Computed values

SrAl2ThO6 (P4/mmm) by TASK → calculated band gap 4.8 eV
Ti7Mo2Al3 (I4/mmm) by r2SCAN → density 5.18 g/cm³, energy above competing phases 25 meV/atom, cohesive energy 4.88 eV/atom, states at Fermi level 0.61 per eV per atom
Cl2 In1 Tl1 (P-1) by a fit to the RPA's screening (on r2SCAN's bands) → inverse range of the screening 1.18 Å⁻¹
C1 N1 Ta2 (R-3m) by r2SCAN → bulk modulus 328 GPa
F6 Sn1 V1 (R-3) by r2SCAN+U → volume 14 Å³/atom
Cu3 Ru2 Sc3 Zn4 (P4/mmm), non-spin-polarized by r2SCAN → energy of formation -0.3 eV/atom
Cl6 Na3 Pb1 (P2_1/c) by r2SCAN+rVV10 → energy of formation -1.7 eV/atom
O6 Th1 Tl2 U1 (Fm-3m) by r2SCAN+U → calculated least direct gap 2.13 eV
Mo2Mn2FeB2 (Pmmn) by r2SCAN → net moment 0.0 μB/atom
Na1 O6 V1 W1 (P3), compare: mixture by LDA → volume in LDA 11.78 Å³ per atom, formation energy in LDA -2.472 eV per atom
Hf1 Si1 Ta1 (Pnma) by r2SCAN → energy of formation -0.7 eV/atom
Br6 Ti1 V1 (C2) by r2SCAN+U+rVV10 → volume 28 Å³/atom
K2Cu3O4 (C2/m) by r2SCAN → spin polarisation of a current along its best direction 0.0 %, largest altermagnetic splitting 0.00 eV, mean altermagnetic splitting 0.000 eV
Br2 Cl1 Cs3 (Immm) by PBE → net moment 0.0 μB/atom
As1 Cl5 Mn4 (P2/m) by r2SCAN+U+rVV10 → energy of formation -1.2 eV/atom
Co3 F15 Sc2 (Pmm2) by r2SCAN+U → density 3.00 g/cm³, energy above competing phases 30 meV/atom